| compound | system | theory | remark | Mo 3d5/2 BE (vs. E<sub>F</sub>, one-point calibration to experiment) [eV] | Mo 3d5/2 CLS relative to the substrate component [eV] | initial-state contribution to the Mo 3d5/2 core-level shift relative to the substrate peak [eV] | Mo 3d5/2 XPS shift due to final-state effects, measured from the substrate's own peak [eV] |
|---|---|---|---|---|---|---|---|
| clean (110) surface of molybdenum | surface Mo atom (bonded to H and 10 Mo, and to Si of the adsorbate; level with the adsorbate-free surface's top heavy atom; one of 2 alike) beside intact adsorbed SiH3(NMe2), surface concentration Γ = 0.89 nm⁻² | r2SCAN ΔSCF on r2SCAN+rVV10 geometries | its lab check passed, but had no case like this; at best metastable, as a reacted form is lower | 227.64 | -0.26 | -0.21 | -0.05 |